First-principles data

Si(100)-(2×1), with one H on each dimer atom, etch step (*O)2(*SiH)SiH + HCl(g) → (*O)(*SiH)SiHCl + *OH (HCl breaking the Si-O back bond; O inserted in two of its back bonds), 1.18 nm² cell | transition-state theory on rev-vdW-DF2//r2SCAN+rVV10 (remark: r2SCAN+rVV10 missed its lab check on barriers) | log10 of the rate of crossing the barrier in s⁻¹ (from the gas at 1 Torr, per free site, 25 °C): -2.6 | log10 of the rate of crossing the barrier in s⁻¹ (from the gas at 1 Torr, per free site, 250 °C): -0.5 | log10 of the rate of crossing the barrier in s⁻¹ (from the gas at 1 Torr, per free site, 600 °C): 0.7 | log10 of the rate constant of crossing the barrier in s⁻¹ (from the adsorbed state, 25 °C): 2.5 | log10 of the rate constant of crossing the barrier in s⁻¹ (from the adsorbed state, 250 °C): 6.4 | log10 of the rate constant of crossing the barrier in s⁻¹ (from the adsorbed state, 600 °C): 8.4
α-cristobalite SiO2(101) with 4.9 single silanols per nm², etch step (*O)3SiH + HCl(g) → (*O)3SiCl + H2(g) (HCl replacing H), 1.63 nm² cell | transition-state theory on HSE06-D3(BJ)//r2SCAN+rVV10 with a CCSD(T) cluster correction (remark: r2SCAN+rVV10 missed its lab check on barriers) | log10 of the rate of crossing the barrier in s⁻¹ (from the gas at 1 Torr, per free site, 25 °C): -24.3 | log10 of the rate of crossing the barrier in s⁻¹ (from the gas at 1 Torr, per free site, 250 °C): -12.8 | log10 of the rate of crossing the barrier in s⁻¹ (from the gas at 1 Torr, per free site, 600 °C): -6.5 | log10 of the rate constant of crossing the barrier in s⁻¹ (from the adsorbed state, 25 °C): -22.0 | log10 of the rate constant of crossing the barrier in s⁻¹ (from the adsorbed state, 250 °C): -7.3 | log10 of the rate constant of crossing the barrier in s⁻¹ (from the adsorbed state, 600 °C): 0.6
Si0.5Ge0.5(100)-(2×1), with one H on each dimer atom, etch step (*Si)2(*SiH)Ge(OH) + H2O(g) → (*Si)2Ge(OH)2 + *SiH2 (H2O breaking the Ge-Si dimer bond), at the Ge that starts bonded to O at 1.81, Si at 2.40, Si at 2.42 and Si at 2.46 Å, whose 2.46 Å bond breaks, 1.22 nm² cell | transition-state theory on HSE06-D3(BJ)//r2SCAN+rVV10 with a ωB97M-V cluster correction (remark: r2SCAN+rVV10 missed its lab check on barriers; one random arrangement of the alloy) | log10 of the rate of crossing the barrier in s⁻¹ (from the gas at 1 Torr, per free site, 25 °C): -16.4 | log10 of the rate of crossing the barrier in s⁻¹ (from the gas at 1 Torr, per free site, 250 °C): -8.4 | log10 of the rate of crossing the barrier in s⁻¹ (from the gas at 1 Torr, per free site, 600 °C): -4.0 | log10 of the rate constant of crossing the barrier in s⁻¹ (from the adsorbed state, 25 °C): -13.9 | log10 of the rate constant of crossing the barrier in s⁻¹ (from the adsorbed state, 250 °C): -2.9 | log10 of the rate constant of crossing the barrier in s⁻¹ (from the adsorbed state, 600 °C): 2.9
α-AlF$_3$ (01$\bar{1}$2) surface with one additional AlF$_3$ unit on it, ligand transfer F* + HCl → Cl* + HF, which hands Cl to the added Al atom (originally bonded to 5 F), simulation cell with a 1.92 nm² cross-section parallel to the surface | transition-state theory on rev-vdW-DF2//r2SCAN+rVV10 (remark: r2SCAN+rVV10 missed its lab check on barriers; a higher saddle may lie on the way; the barrier may be largely the molecule's release from another site) | log10 of the rate of crossing the barrier in s⁻¹ (from the gas at 1 Torr, per free site, 150 °C): -4.3 | log10 of the rate of crossing the barrier in s⁻¹ (from the gas at 1 Torr, per free site, 250 °C): -2.9 | log10 of the rate of crossing the barrier in s⁻¹ (from the gas at 1 Torr, per free site, 350 °C): -2.0 | log10 of the rate constant of crossing the barrier in s⁻¹ (from the adsorbed state, 150 °C): -3.9 | log10 of the rate constant of crossing the barrier in s⁻¹ (from the adsorbed state, 250 °C): -0.5 | log10 of the rate constant of crossing the barrier in s⁻¹ (from the adsorbed state, 350 °C): 1.8
bare β-Si3N4(10-10), etch step CH3Cl(g) → CH3 (on 1 N) + Cl (on 1 Si), with the surface's N-Si parted (CH3Cl breaking its C-Cl bond), 1.32 nm² cell | transition-state theory on RPBE//r2SCAN+rVV10 (remark: not checked against measurements) | log10 of the rate of crossing the barrier in s⁻¹ (from the gas at 1 Torr, per free site, 600 °C): 0.5 | log10 of the rate constant of crossing the barrier in s⁻¹ (from the adsorbed state, 25 °C): 1.3 | log10 of the rate constant of crossing the barrier in s⁻¹ (from the adsorbed state, 250 °C): 5.9 | log10 of the rate constant of crossing the barrier in s⁻¹ (from the adsorbed state, 600 °C): 8.4
H/Ge(110) at a coverage of one H on every top-layer Ge atom, etch step (*Ge)(*GeH)2GeH + HF(g) → (*GeH)2GeHF + *GeH (HF breaking the Ge-Ge back bond), computational cell spanning 1.36 nm² in the surface plane | transition-state theory on r2SCAN+rVV10 (remark: this method missed its lab check on barriers) | log10 of the rate of crossing the barrier in s⁻¹ (from the gas at 1 Torr, per free site, 25 °C): -23.2 | log10 of the rate of crossing the barrier in s⁻¹ (from the gas at 1 Torr, per free site, 250 °C): -11.9 | log10 of the rate of crossing the barrier in s⁻¹ (from the gas at 1 Torr, per free site, 600 °C): -5.7 | log10 of the rate constant of crossing the barrier in s⁻¹ (from the adsorbed state, 25 °C): -16.7
surface-fluorinated monoclinic HfO$_2$($\bar{1}$11) (F coverage: 18.3 atoms/nm²), ligand transfer F* + AlH(CH3)2 → H* + AlF(CH3)2, which hands H to a top Hf atom (originally bonded to 5 F and 3 O), simulation cell with a 1.31 nm² cross-section parallel to the surface | transition-state theory on RPBE//r2SCAN+rVV10 (remark: r2SCAN+rVV10 missed its lab check on barriers; a lower path may exist; other bonds change too; the products lie above the transition state; the starting site has a lower form; the surface is metastable, as it has a lower form) | log10 of the rate of crossing the barrier in s⁻¹ (from the gas at 1 Torr, per free site, 350 °C): -5.6 | log10 of the rate constant of crossing the barrier in s⁻¹ (from the adsorbed state, 150 °C): -0.6 | log10 of the rate constant of crossing the barrier in s⁻¹ (from the adsorbed state, 250 °C): 2.0 | log10 of the rate constant of crossing the barrier in s⁻¹ (from the adsorbed state, 350 °C): 3.7
4H-SiC(0001), with one H on each top Si atom, etch step (*C)2SiH2 + H(g) → (*C)SiH3 + *C• (H• breaking the Si-C back bond, from the Si side; once the site has reacted with 1 H2), 0.98 nm² cell | transition-state theory on rev-vdW-DF2//r2SCAN+rVV10 (remark: r2SCAN+rVV10 missed its lab check on barriers; a lower path may exist; on the hexagonally stacked one of this polytype's two terraces; semilocal DFT tends to lower or remove radicals' barriers) | log10 of the rate of crossing the barrier in s⁻¹ (from the gas at 1 Torr, per free site, 25 °C): 5.4 | log10 of the rate of crossing the barrier in s⁻¹ (from the gas at 1 Torr, per free site, 250 °C): 5.3 | log10 of the rate of crossing the barrier in s⁻¹ (from the gas at 1 Torr, per free site, 600 °C): 5.4